Computed values

[DFT (LDA)] tetragonal Pb₆CdTe₇ (#139), In dopant on a Pb site (In(Pb)) (site 2 of 3), on 1 of 12 sublattice sites: computed gap between filled and empty levels = 0.000 eV
[WC] orthorhombic CoPSe (#61): computed band gap = 0.66 eV
[mBEEF] HfAgZn (I4mm), (110) surface, 10.8 Å film: density of states within about 0.2 eV of the Fermi level = 0.639 states/eV per atom
[LDA (VWN)] MnSi2 (I4/mmm), (001) surface, 11.0 Å film (remark: doubtful: it includes the strain energy of another functional's geometry): surface energy = 2.35 J/m2
[DFT (PBEsol)] In4PSb3 (R3m), (11-20) surface, 6.7 Å film: electron affinity = 4.52 eV
[hybrid DFT (HSE06)] Cs3RbNa2As2 (P3m1), (11-20) surface, 13.5 Å film: electron affinity = 2.11 eV
[optB88-vdW] tetragonal LaTaGe (100) surface (#129), 6.1 Å thick film: density of states within about 0.2 eV of the Fermi level = 1.154 states/eV per atom
[hybrid DFT (HSE06)] Ni2Ge (P63/mmc), As substituting for Ni (11-fold site), 1 in 24 (remark: doubtful): substitution energy = 2.18 eV
[PBEsol+D3(BJ)] ZnHgBa4Cu2O8 (I4/mmm): density of states within about 0.4 eV of the Fermi level = 0.101 states/eV per atom
[hybrid DFT (HSE06)] tetragonal ScGeTaO₆ (#102), Pb dopant on a Sc site (Pb(Sc)), on 1 of 4 sublattice sites: computed gap between filled and empty levels = 0.000 eV
[r2SCAN+rVV10] tetragonal Pt₂CuAl (#123), Ag dopant on a Cu site (Ag(Cu)), on 1 of 8 sublattice sites: density of states within about 0.4 eV of the Fermi level = 0.205 states/eV per atom
[vdW-DF3-opt2] orthorhombic ordered Ta₀.₅Nb₀.₅Ni₂Cu (#25): computed band gap = 0.00 eV